{"compound": "rearranged form of bare β-Ga2O3(010), after replacing 5.1 O per nm² by S", "system": "reaction O(surface) + H2S(g) → S(surface) + H2O(g), 1.37 nm^2 surface supercell", "method": "RPBE//r2SCAN+rVV10", "remark": "not checked against measurements", "average reaction energy from zero to this coverage [eV]": -0.89, "interval-averaged reaction energy (coverage from 2.9/nm² to the current coverage) [eV]": -0.52}
{"compound": "m-HfO₂(1̄11) with 2.3 terminal and 2.3 bridging OH nm⁻², after Br substitution of 3.1 OH nm⁻²", "system": "reaction OH(surface) + 1/2 Br2(g) → Br(surface) + 1/2 O2(g) + 1/2 H2(g), 1.31 nm^2 surface supercell", "method": "rev-vdW-DF2//r2SCAN+rVV10", "remark": "not checked against measurements", "average reaction energy from zero to this coverage [eV]": 1.59}
{"compound": "hydroxylated MgO(111), with 13.1 bridging OH per nm², after replacing 1.1 OH per nm² by Cl", "system": "reaction OH(surface) + 1/2 Cl2(g) → Cl(surface) + 1/2 O2(g) + 1/2 H2(g), 0.92 nm² cell", "method": "r2SCAN+rVV10", "remark": "not checked against measurements", "average reaction energy from zero to this coverage [eV]": 1.13}
{"compound": "α-quartz SiO₂(0001), 9.7 geminal silanols/nm², after 3.5 OH/nm² were exchanged for F", "system": "reaction OH(surface) + 1/2 F2(g) → F(surface) + 1/2 O2(g) + 1/2 H2(g), 1.44 nm^2 surface supercell", "method": "RPBE//r2SCAN+rVV10", "remark": "not checked against measurements", "average reaction energy from zero to this coverage [eV]": -0.62}
{"compound": "initially bare monoclinic ZrO2(-111), after adsorbing 1.5 HF per nm²", "system": "reaction HF(g) → HF(surface, split or whole), 1.33 nm² cell", "method": "rev-vdW-DF2//r2SCAN+rVV10", "remark": "not checked against measurements", "average reaction energy from zero to this coverage [eV]": -1.87, "interval-averaged reaction energy (coverage from 0.8/nm² to the current coverage) [eV]": -1.84}
{"compound": "S-covered Mo(100) at a coverage of 2.5 S atoms/nm², starting from the clean surface", "system": "reaction S(g) → S(surface), 0.79 nm^2 surface supercell", "method": "RPBE//r2SCAN+rVV10", "remark": "r2SCAN+rVV10 missed its lab check; r2SCAN+rVV10's magnetism here may be an artefact", "average reaction energy from zero to this coverage [eV]": -6.17}
{"compound": "initially clean bixbyite In₂O₃(111) with 5.1 O atoms per nm² each replaced by 2 F", "system": "reaction O(surface) + F2(g) → 2 F(surface) + 1/2 O2(g), 1.78 nm^2 surface supercell", "method": "RPBE//r2SCAN+rVV10", "remark": "not checked against measurements; a rebuilt layer, which a real surface needn't reach", "average reaction energy from zero to this coverage [eV]": -4.13}
{"compound": "O-covered NiAl(110) at a coverage of 17.3 O atoms/nm², starting from the clean surface", "system": "reaction 1/2 O2(g) → O(surface), 0.92 nm^2 surface supercell", "method": "r2SCAN+rVV10", "remark": "this method missed its lab check; a rebuilt layer, which a real surface needn't reach; r2SCAN+rVV10's magnetism here may be an artefact", "average reaction energy from zero to this coverage [eV]": -4.17, "interval-averaged reaction energy (coverage from 13.0/nm² to the current coverage) [eV]": -4.59}
{"compound": "O-covered Cu(111) at a coverage of 6.1 O atoms/nm², starting from the clean surface", "system": "reaction 1/2 O2(g) → O(surface), 0.66 nm^2 surface supercell", "method": "rev-vdW-DF2//r2SCAN+rVV10", "remark": "r2SCAN+rVV10 missed its lab check", "average reaction energy from zero to this coverage [eV]": -1.56, "interval-averaged reaction energy (coverage from 4.6/nm² to the current coverage) [eV]": -1.25}
{"compound": "Cl-covered Al(100) at a coverage of 3.1 Cl atoms/nm², starting from the clean surface", "system": "reaction Cl(g) → Cl(surface), 1.27 nm^2 surface supercell", "method": "rev-vdW-DF2//r2SCAN+rVV10", "remark": "r2SCAN+rVV10 missed its lab check; a rebuilt layer, which a real surface needn't reach", "average reaction energy from zero to this coverage [eV]": -3.63}
{"compound": "AlN(10-10), with one OH on each top Al and one H on each top N, after replacing 6.5 OH per nm² by F", "system": "reaction OH(surface) + 1/2 F2(g) → F(surface) + 1/2 O2(g) + 1/2 H2(g), 0.93 nm^2 surface supercell", "method": "r2SCAN+rVV10", "remark": "not checked against measurements; the starting surface has a lower form", "average reaction energy from zero to this coverage [eV]": -0.79}
{"compound": "Si(110), with one H on each top Si atom, after adsorbing 9.6 H per nm²", "system": "reaction H(g) → H(surface), 1.25 nm² cell", "method": "RPBE//r2SCAN+rVV10", "remark": "r2SCAN+rVV10 missed its lab check on metals; a rebuilt layer, which a real surface needn't reach", "average reaction energy from zero to this coverage [eV]": -2.16}
{"compound": "Cl-covered GaAs(110) at a coverage of 5.9 Cl atoms/nm², starting from the clean surface", "system": "reaction 1/2 Cl2(g) → Cl(surface), 1.35 nm^2 surface supercell", "method": "RPBE//r2SCAN+rVV10", "remark": "r2SCAN+rVV10 missed its lab check on metals; a rebuilt layer, which a real surface needn't reach", "average reaction energy from zero to this coverage [eV]": -1.54, "interval-averaged reaction energy (coverage from 4.4/nm² to the current coverage) [eV]": -1.76}
{"compound": "rearranged OH-bearing amorphous Al₂O₃ slab with 5.4 Br atoms per nm² in place of OH", "system": "reaction OH(surface) + 1/2 Br2(g) → Br(surface) + 1/2 O2(g) + 1/2 H2(g), 1.11 nm^2 surface supercell", "method": "rev-vdW-DF2//r2SCAN+rVV10", "remark": "not checked against measurements; a rebuilt layer, which a real surface needn't reach; one patch of a glass that a learned potential made", "average reaction energy from zero to this coverage [eV]": 2.06}
{"compound": "GaN (0001) face bearing H₂O on one in four first-layer Ga atoms and OH on all the others, once Cl has displaced 1.0 OH/nm²", "system": "reaction OH(surface) + 1/2 Cl2(g) → Cl(surface) + 1/2 O2(g) + 1/2 H2(g), 1.05 nm^2 surface supercell", "method": "r2SCAN+rVV10", "remark": "not checked against measurements; the polar slab has an unscreened field; the starting surface has a lower form", "average reaction energy from zero to this coverage [eV]": 0.87}
{"compound": "(101̄0) surface of wurtzite ZnO with 4.5 HCl per nm² adsorbed on the bare surface", "system": "reaction HCl(g) → HCl(surface, split or whole), 1.34 nm^2 surface supercell", "method": "HSE06//r2SCAN+rVV10", "remark": "not checked against measurements", "average reaction energy from zero to this coverage [eV]": -2.04, "interval-averaged reaction energy (coverage from 3.0/nm² to the current coverage) [eV]": -1.90}
{"compound": "H-covered TiN(100) at a coverage of 5.6 H atoms/nm², starting from the clean surface", "system": "reaction 1/2 H2(g) → H(surface), 0.71 nm^2 surface supercell", "method": "RPBE//r2SCAN+rVV10", "remark": "not checked against measurements; a rebuilt layer, which a real surface needn't reach", "average reaction energy from zero to this coverage [eV]": 0.22, "interval-averaged reaction energy (coverage from 2.8/nm² to the current coverage) [eV]": 0.06}
{"compound": "reorganized amorphous Si₃N₄ surface with NH₂ and NH terminations after displacement of 3.4 NH₂ nm⁻² by Br", "system": "reaction NH2(surface) + 1/2 Br2(g) → Br(surface) + 1/2 N2(g) + H2(g), 1.16 nm^2 surface supercell", "method": "HSE06//r2SCAN+rVV10", "remark": "not checked against measurements; a rebuilt layer, which a real surface needn't reach; its edge-sharing tetrahedra may be unusually reactive; one patch of a glass that a learned potential made", "average reaction energy from zero to this coverage [eV]": 0.29}
{"compound": "Cl-covered Pt(111) at a coverage of 15.0 Cl atoms/nm², starting from the clean surface", "system": "reaction Cl(g) → Cl(surface), 0.80 nm^2 surface supercell", "method": "RPBE//r2SCAN+rVV10", "remark": "r2SCAN+rVV10 missed its lab check; a rebuilt layer, which a real surface needn't reach; r2SCAN+rVV10's magnetism here may be an artefact", "average reaction energy from zero to this coverage [eV]": -1.86}
{"compound": "O-covered W(110) at a coverage of 7.1 O atoms/nm², starting from the clean surface", "system": "reaction H2O(g) → O(surface) + H2(g), 0.85 nm^2 surface supercell", "method": "rev-vdW-DF2//r2SCAN+rVV10", "remark": "r2SCAN+rVV10 missed its lab check", "average reaction energy from zero to this coverage [eV]": -1.92}
{"compound": "dimerized Si₀.₅Ge₀.₅(100) (2×1) with one H at each end of every dimer, after O adsorption at an areal density of 3.3 atoms per nm²", "system": "reaction 1/2 O2(g) → O(surface), 1.23 nm^2 surface supercell", "method": "HSE06//r2SCAN+rVV10", "remark": "r2SCAN+rVV10 missed its lab check on metals; a rebuilt layer, which a real surface needn't reach; one random arrangement of the alloy", "average reaction energy from zero to this coverage [eV]": -3.64, "interval-averaged reaction energy (coverage from 1.6/nm² to the current coverage) [eV]": -3.80}
{"compound": "Y₂O₃(111) (bixbyite phase, hydroxylated, 3.1 μ-OH/nm²) + 4.1 adsorbed HF/nm²", "system": "reaction HF(g) → HF(surface, split or whole), 1.94 nm^2 surface supercell", "method": "RPBE//r2SCAN+rVV10", "remark": "not checked against measurements", "average reaction energy from zero to this coverage [eV]": -1.54, "interval-averaged reaction energy (coverage from 3.1/nm² to the current coverage) [eV]": -1.45}
{"compound": "initially bare Ru(10-10), after adsorbing 4.4 O per nm²", "system": "reaction O(g) → O(surface), 0.92 nm² cell", "method": "RPBE//r2SCAN+rVV10", "remark": "r2SCAN+rVV10 missed its lab check; r2SCAN+rVV10's magnetism here may be an artefact", "average reaction energy from zero to this coverage [eV]": -5.32}
{"compound": "rearranged OH-bearing amorphous InGaZnO₄ slab with 3.4 F atoms per nm² in place of OH", "system": "reaction OH(surface) + 1/2 F2(g) → F(surface) + 1/2 O2(g) + 1/2 H2(g), 1.16 nm^2 surface supercell", "method": "rev-vdW-DF2//r2SCAN+rVV10", "remark": "not checked against measurements; one patch of a glass that a learned potential made", "average reaction energy from zero to this coverage [eV]": -0.51}
{"compound": "Br-covered Ag(100) at a coverage of 18.1 Br atoms/nm², starting from the clean surface", "system": "reaction HBr(g) → Br(surface) + 1/2 H2(g), 1.33 nm^2 surface supercell", "method": "r2SCAN+rVV10", "remark": "this method missed its lab check; a rebuilt layer, which a real surface needn't reach", "average reaction energy from zero to this coverage [eV]": -0.89}
{"compound": "initially bare Ge(100), with buckled dimers (p(2×2)), after adsorbing 4.7 Br per nm²", "system": "reaction HBr(g) → Br(surface) + 1/2 H2(g), 1.28 nm² cell", "method": "rev-vdW-DF2//r2SCAN+rVV10", "remark": "r2SCAN+rVV10 missed its lab check on metals", "average reaction energy from zero to this coverage [eV]": -1.26}
{"compound": "initially bare α-MoO3(010), after replacing 5.4 O per nm² by 2 F each", "system": "reaction O(surface) + 2 HF(g) → 2 F(surface) + H2O(g), 1.29 nm² cell", "method": "RPBE//r2SCAN+rVV10", "remark": "not checked against measurements; a rebuilt layer, which a real surface needn't reach; the slab may be too thin", "average reaction energy from zero to this coverage [eV]": -0.41, "interval-averaged reaction energy (coverage from 3.1/nm² to the current coverage) [eV]": -0.47}
{"compound": "N-covered RuAl(110) at a coverage of 16.0 N atoms/nm², starting from the clean surface", "system": "reaction N(g) → N(surface), 1.00 nm^2 surface supercell", "method": "rev-vdW-DF2//r2SCAN+rVV10", "remark": "r2SCAN+rVV10 missed its lab check; a rebuilt layer, which a real surface needn't reach; r2SCAN+rVV10's magnetism here may be an artefact", "average reaction energy from zero to this coverage [eV]": -5.61}
{"compound": "TaN(100) slab (cubic polymorph), initially bare, with Cl surface coverage of 7.8 atoms per square nanometre", "system": "reaction Cl(g) → Cl(surface), 0.77 nm^2 surface supercell", "method": "RPBE//r2SCAN+rVV10", "remark": "not checked against measurements; r2SCAN+rVV10's magnetism here may be an artefact; the starting surface has a lower form", "average reaction energy from zero to this coverage [eV]": -3.37}
{"compound": "OH-passivated 4H-SiC(0001) (one ligand per surface Si) with 6.1 Si–OH sites per nm² converted to Si–F", "system": "reaction OH(surface) + 1/2 F2(g) → F(surface) + 1/2 O2(g) + 1/2 H2(g), 0.98 nm^2 surface supercell", "method": "r2SCAN+rVV10", "remark": "this method missed its lab check on metals; on the hexagonally stacked one of this polytype's two terraces; the starting surface has a lower form", "average reaction energy from zero to this coverage [eV]": -0.57}